First-principles data

## tetragonal RbInTe2 (I4/mcm), (301)-oriented surface
r2SCAN+rVV10 results
specific surface energy: 0.36 J/m2

## YVO3 (Pnma), (201) surface
r²SCAN results
remark: may be polar
specific surface energy: 1.60 J/m2

## Cu2ZnSiS4 (Pmn21), (110) surface
r²SCAN results
specific surface energy: 0.34 J/m2

## monoclinic OsSbS (P21/c), (001)-oriented surface
r2SCAN+rVV10 results
specific surface energy: 1.59 J/m2

## orthorhombic Ti2NbAl (Cmcm), (010)-oriented surface
r²SCAN results
specific surface energy: 2.19 J/m2

## tetragonal Y2O2Te (I4/mmm), (001)-oriented surface
r²SCAN results
specific surface energy: 0.70 J/m2

## orthorhombic Sb2Se2S (Pnma), (100)-oriented surface
r2SCAN+rVV10 results
specific surface energy: 0.23 J/m2

## hexagonal Ta2Ni3Ga (P63/mmc), (21-30)-oriented surface
r²SCAN results
specific surface energy: 2.57 J/m2

## Ag2HgGeTe4 (I-4), (213) surface
r2SCAN+rVV10 results
remark: may be polar
specific surface energy: 0.43 J/m2

## hollandite-type MnO2, (100)-oriented surface
r2SCAN+U results
specific surface energy: 1.02 J/m2

## cubic ZrNbFe4 (F-43m), (100)-oriented surface
r²SCAN results
specific surface energy: 2.58 J/m2

## TiFeSb (F-43m), (111) surface
r2SCAN+rVV10 results
specific surface energy: 1.88 J/m2

## tetragonal MgCdZn2S4 (I-42m), (103)-oriented surface
r²SCAN results
specific surface energy: 0.70 J/m2

## orthorhombic Gd3GaO6 (Cmc21), (110)-oriented surface
r²SCAN results
specific surface energy: 1.06 J/m2

## orthorhombic Ga8GeO14 (Pmc21), (011)-oriented surface
r²SCAN results
remark: may be polar
specific surface energy: 1.05 J/m2

## tetragonal Hf2Ni (I4/mcm), (332)-oriented surface, without spin polarization
r²SCAN results
specific surface energy: 2.10 J/m2

## orthorhombic Ca3ZnO (Imma), (130)-oriented surface
r²SCAN results
specific surface energy: 0.76 J/m2

## monoclinic ordered CsTe0.5Se1.5 (P21/c), (001)-oriented surface
r2SCAN+rVV10 results
specific surface energy: 0.16 J/m2

## rhombohedral Sc3Fe7B2 (R-3m), (11-26)-oriented surface
r²SCAN results
specific surface energy: 2.27 J/m2

## cubic Fe7Al (Im-3m), (110)-oriented surface
r²SCAN results
specific surface energy: 2.38 J/m2

## monoclinic Sr2SiS4 (P21), (10-1)-oriented surface
r²SCAN results
specific surface energy: 0.32 J/m2

## Mg2HgF6 (P-31m), (11-22) surface
r²SCAN results
specific surface energy: 0.62 J/m2

## monoclinic Mo5Cr11 (Pm), (20-1)-oriented surface, without spin polarization
LDA results
specific surface energy: 3.56 J/m2

## Sr2Ga (Pnma), (102) surface
PBEsol results
specific surface energy: 0.57 J/m2

## orthorhombic ZnBeO2 (Pna21), (010)-oriented surface
r²SCAN results
specific surface energy: 1.29 J/m2

## hexagonal BiPO4 (P3121), (21-30)-oriented surface
r2SCAN+rVV10 results
specific surface energy: 0.75 J/m2

## hexagonal CaAg3Ga2 (P6/mmm), (21-32)-oriented surface
r²SCAN results
specific surface energy: 0.87 J/m2

## monoclinic VO2 (C2), (60-1)-oriented surface
r²SCAN results
specific surface energy: 0.89 J/m2

## tetragonal ReAlGe (I4mm), (001)-oriented surface
r²SCAN results
remark: may be polar
specific surface energy: 2.06 J/m2

## tetragonal Mn8Ir (I4/mmm), (110)-oriented surface
r²SCAN results
specific surface energy: 1.85 J/m2

## orthorhombic Sc2Mo3O12 (Pbcn), (100)-oriented surface
r²SCAN results
specific surface energy: 0.37 J/m2

## rhombohedral La3BiO6 (R-3), (11-23)-oriented surface
r²SCAN results
specific surface energy: 0.74 J/m2